At the PBE+rVV10L level, γ-CuTi-type AgTi (-1.5% equibiaxial strain in (001)) shows a DOS near EF (about ±0.2 eV) of 0.532 states/eV per atom and a mean biaxial stress (tension positive) of -2.249 GPa.
At the r²SCAN level, In (I4/mmm) shows an in-plane ρλ product of 6.689 10⁻¹⁶ Ω m² and a ρλ along the c-axis of 7.823 10⁻¹⁶ Ω m².